Relaxed structures from a DFT study of Ru(EtCp)2 adsorbed on bare monoclinic HfO2(-111)

They can include metastable forms and reference structures, such as a clean host or a free molecule. Learned potentials proposed many of the starting structures, and made any amorphous part.

A slab (C14H18Hf36O72Ru), relaxed in r2SCAN+rVV10 with the first 36 atoms held:
141
Lattice="11.8704 0 0 -4.9449 11.0328 0 0 0 33" pbc="T T F"
O 7.925 3.174 5
O 2.319 6.852 5
O -3.286 10.529 5
O 10.59 0.415 5.448
O 4.985 4.093 5.448
O -0.62 7.771 5.448
O 4.385 0.5 5.553
O -1.22 4.177 5.553
O 5.045 7.855 5.553
O 8.164 0.628 5.949
Hf 9.442 2.306 5.904
O 2.559 4.306 5.949
Hf 3.837 5.984 5.904
O -3.046 7.983 5.949
Hf -1.768 9.662 5.904
O 1.771 1.988 6.135
O 8.036 5.665 6.135
O 2.431 9.343 6.135
Hf 3.791 2.556 6.16
Hf -1.815 6.234 6.16
Hf 4.451 9.911 6.16
Hf 6.25 0.095 6.445
Hf 0.579 0.316 6.425
Hf 0.645 3.773 6.445
Hf 6.844 3.994 6.425
Hf 6.91 7.45 6.445
Hf 1.239 7.671 6.425
O 5.826 2.099 6.943
O 0.221 5.776 6.943
O 6.486 9.454 6.943
O -0.571 2.208 7.154
O 5.695 5.886 7.154
O 0.089 9.564 7.154
O 8.513 3.061 7.492
O 2.908 6.738 7.492
O -2.697 10.416 7.492
O 3.737 2.895 8.128
O -1.868 6.567 8.13
O 4.396 10.256 8.131
O 6.639 0.183 8.499
O 1.029 3.86 8.496
O 7.298 7.535 8.494
O 0.224 0.266 8.734
O 6.491 3.938 8.736
O 0.887 7.619 8.732
Hf 5.491 2.023 9.038
Hf -0.119 5.699 9.031
Hf 6.145 9.38 9.027
O 4.217 0.428 9.196
O -1.395 4.107 9.202
O 4.872 7.786 9.18
Hf -0.288 2.245 9.282
Hf 5.977 5.917 9.27
Hf 0.374 9.594 9.272
Hf 8.536 3.527 9.507
Hf 2.935 7.221 9.498
Hf -2.672 10.896 9.497
O 9.646 1.671 9.586
O 4.041 5.35 9.586
O -1.568 9.025 9.569
Hf 2.766 3.755 9.738
Hf -2.837 7.437 9.734
Hf 8.366 0.083 9.751
O 1.759 1.839 10.043
O 8.031 5.51 10.042
O 2.423 9.197 10.044
O 7.225 1.919 10.294
O 1.616 5.598 10.277
O -3.991 9.276 10.273
O 4.491 2.871 10.63
O -1.082 6.567 10.64
O 5.17 10.229 10.637
O -0.246 2.748 11.29
O 6.023 6.44 11.268
O 0.394 10.051 11.284
O 8.823 3.576 11.649
O 3.222 7.255 11.614
O -2.375 10.919 11.609
O 8.016 0.003 11.843
O 2.432 3.685 11.835
O -3.173 7.363 11.818
Hf 1.412 1.785 12.343
Hf 7.688 5.46 12.309
Hf 2.006 5.69 12.326
Hf -3.594 9.357 12.325
Hf 7.628 2.008 12.377
Hf 2.075 9.146 12.351
O 6.447 3.805 12.517
O 0.234 0.109 12.617
Hf 4.455 3.223 12.6
Hf -1.133 6.909 12.607
Hf 5.141 10.573 12.597
O 0.887 7.477 12.654
O 5.675 1.478 12.786
Hf -1.182 3.467 12.899
O 0.101 5.16 12.859
Hf 5.084 7.145 12.863
O 6.378 8.822 12.871
Hf -0.534 10.832 12.855
O 9.584 1.549 13.099
O 3.865 5.299 13.221
O -1.737 8.959 13.233
O 3.261 1.668 13.328
O -2.33 5.393 13.309
O 3.935 9.028 13.325
O 0.354 2.603 13.789
O 6.59 6.234 13.768
O 0.997 9.987 13.784
H 7.387 4.124 14.744
H 6.6 1.481 14.932
C 7.962 3.295 15.134
C 7.537 1.916 15.259
H 5.119 3.411 15.315
H 3.338 3.336 15.487
H 4.077 10.223 15.477
C 9.245 3.402 15.771
H 9.816 4.314 15.871
C 8.545 1.197 15.988
C 4.272 3.594 15.99
H 4.262 4.667 16.186
H 2.528 10.424 16.228
C 9.588 2.12 16.298
C 3.565 10.765 16.284
H 10.501 1.889 16.823
H 4.394 1.703 17.019
Ru 7.693 2.812 17.206
C 4.437 2.769 17.262
C 4.19 10.387 17.62
H 6.121 5.207 17.656
H 5.247 10.66 17.661
H 4.121 9.311 17.787
H 3.583 2.965 17.922
C 5.702 3.033 18.021
C 6.395 4.282 18.141
H 3.683 10.9 18.44
C 6.429 2.073 18.801
H 6.158 1.034 18.919
C 7.539 4.088 18.974
H 8.262 4.843 19.24
C 7.561 2.721 19.384
H 8.299 2.263 20.023

A slab (C14H18Hf36O72Ru), relaxed in r2SCAN+rVV10 with the first 36 atoms held:
141
Lattice="11.8704 0 0 -4.9449 11.0328 0 0 0 33" pbc="T T F"
O 7.925 3.174 5
O 2.319 6.852 5
O -3.286 10.529 5
O 10.59 0.415 5.448
O 4.985 4.093 5.448
O -0.62 7.771 5.448
O 4.385 0.5 5.553
O -1.22 4.177 5.553
O 5.045 7.855 5.553
O 8.164 0.628 5.949
Hf 9.442 2.306 5.904
O 2.559 4.306 5.949
Hf 3.837 5.984 5.904
O -3.046 7.983 5.949
Hf -1.768 9.662 5.904
O 1.771 1.988 6.135
O 8.036 5.665 6.135
O 2.431 9.343 6.135
Hf 3.791 2.556 6.16
Hf -1.815 6.234 6.16
Hf 4.451 9.911 6.16
Hf 6.25 0.095 6.445
Hf 0.579 0.316 6.425
Hf 0.645 3.773 6.445
Hf 6.844 3.994 6.425
Hf 6.91 7.45 6.445
Hf 1.239 7.671 6.425
O 5.826 2.099 6.943
O 0.221 5.776 6.943
O 6.486 9.454 6.943
O -0.571 2.208 7.154
O 5.695 5.886 7.154
O 0.089 9.564 7.154
O 8.513 3.061 7.492
O 2.908 6.738 7.492
O -2.697 10.416 7.492
O 3.74 2.907 8.131
O -1.867 6.58 8.124
O 4.4 10.249 8.131
O 6.64 0.183 8.495
O 1.034 3.857 8.497
O 7.295 7.54 8.495
O 0.229 0.265 8.734
O 6.491 3.942 8.734
O 0.886 7.619 8.735
Hf 5.484 2.026 9.031
Hf -0.116 5.703 9.038
Hf 6.147 9.377 9.033
O 4.207 0.435 9.165
O -1.389 4.104 9.188
O 4.872 7.786 9.197
Hf -0.284 2.242 9.272
Hf 5.98 5.922 9.275
Hf 0.373 9.598 9.27
Hf 8.541 3.541 9.496
Hf 2.932 7.206 9.507
Hf -2.669 10.902 9.498
O 9.643 1.67 9.572
O 4.048 5.348 9.587
O -1.56 9.033 9.599
Hf 8.375 0.084 9.735
Hf 2.764 3.764 9.748
Hf -2.837 7.435 9.736
O 1.768 1.846 10.047
O 8.027 5.518 10.04
O 2.427 9.191 10.04
O 7.221 1.921 10.277
O 1.627 5.596 10.275
O -3.989 9.279 10.281
O 4.511 2.872 10.649
O -1.134 6.534 10.621
O 5.181 10.239 10.648
O -0.262 2.703 11.281
O 6.026 6.428 11.282
O 0.432 10.178 11.254
O 8.838 3.568 11.613
O 3.244 7.245 11.643
O -2.378 10.941 11.619
O 8.042 0.01 11.824
O 2.427 3.704 11.843
O -3.165 7.37 11.838
Hf 1.415 1.797 12.346
Hf 7.616 2.008 12.328
Hf 7.696 5.462 12.33
O 0.831 7.516 12.349
Hf 2.08 9.149 12.291
Hf -3.594 9.373 12.329
Hf 2 5.701 12.364
O 0.225 0.125 12.643
Hf 4.476 3.239 12.612
O 6.494 3.799 12.601
Hf -1.138 6.91 12.596
Hf 5.128 10.585 12.616
O 0.069 5.161 12.733
O 5.719 1.488 12.898
Hf -1.185 3.489 12.859
Hf 5.103 7.149 12.883
O 6.368 8.843 12.874
Hf -0.519 10.848 12.853
O 9.472 1.603 13.234
O 3.928 5.263 13.212
O -1.736 8.986 13.229
O 3.275 1.698 13.328
O -2.336 5.352 13.327
O 3.924 9.05 13.325
O 0.336 2.626 13.775
O 6.632 6.272 13.774
O 0.977 9.907 13.753
H 2.447 7.142 14.582
C 1.602 6.591 14.982
H 0.047 8.199 15.047
C 0.319 7.176 15.28
H 2.416 4.535 15.423
C 1.608 5.247 15.499
H -2.555 6.158 15.629
H 5.651 8.152 15.639
H 4.383 6.896 15.691
C -0.465 6.199 15.984
C 0.338 5.017 16.104
C 4.959 7.612 16.289
H 3.531 9.224 16.303
C -1.874 6.394 16.455
H 0.037 4.089 16.563
H -2.015 7.456 16.679
H 5.57 7.016 16.969
C 4.037 8.576 17.025
Ru 1.382 6.686 17.101
H 9.675 4.482 17.435
C -2.241 5.548 17.667
H 4.644 9.236 17.658
C 2.998 7.915 17.879
H 1.388 9.463 17.932
H 8.613 5.768 17.994
C 1.74 8.492 18.247
H 3.87 5.914 18.396
H -1.558 5.738 18.497
C 3.056 6.616 18.486
C 1.028 7.561 19.064
C 1.844 6.397 19.211
H 0.052 7.715 19.5
H 1.594 5.512 19.775
